Simulation summary

Task: estimate the revM11 result for Hg substituting for Al (Hg_{Al}) (site 4 of 5) in Al5InAs4Sb2 (space group P3m1, #156) (1 out of 20).
Answer: computed E_LUMO − E_HOMO 0.000 eV

Q: What does evGW0@PBEsol give for Y substituting for Sc (Y_{Sc}) (site 1 of 2) in Sc2MgGeO6 (space group R3, #146) (1 out of 14)?
A: The computed largest energy gap near the Fermi level is 6.816 eV and the computed E_LUMO − E_HOMO is 6.816 eV.

Task: estimate the DFT-PBEsol result for K2MgSnS4 (space group I-42m).
Answer: electron effective mass m* 0.37 mₑ

Task: estimate the r2SCAN+D3(BJ) result for V2SnPt2Se10 (space group Cm).
Answer: electronic DOS in a window of about ±0.4 eV centered on the Fermi energy 0.367 states/eV per atom, spin polarization P close to the Fermi level 49.00 % and max. atomic spin moment m_s 1.514 μB

Task: estimate the hybrid DFT (HSE06) result for NbTaLa2O8 (space group Cm, #8).
Answer: formation energy from the elements -3.35 eV atom⁻¹

Task: estimate the optB88-vdW result for the (11-20) face of PtMg2Sr (space group R3m, #160) (film thickness 13.8 Å) (remark: doubtful).
Answer: electronic DOS in a window of about ±0.2 eV centered on the Fermi energy 0.521 states/eV per atom

Task: estimate the hybrid DFT (HSE06) result for Co9B2Si4 (space group I-42m).
Answer: electronic DOS in a window of about ±0.4 eV centered on the Fermi energy 0.188 states/eV per atom, spin polarization P close to the Fermi level 29.77 % and max. atomic spin moment m_s 1.104 μB

Task: estimate the DFT-PBEsol result for the (110) face of ZnIr2Cr (space group P4/mmm, #123) (film thickness 9.6 Å).
Answer: mean distance to the closest neighbouring atom 2.508 Å, slab thickness between the outermost nuclei 8.069 Å and separation of the closest pair of atoms 2.370 Å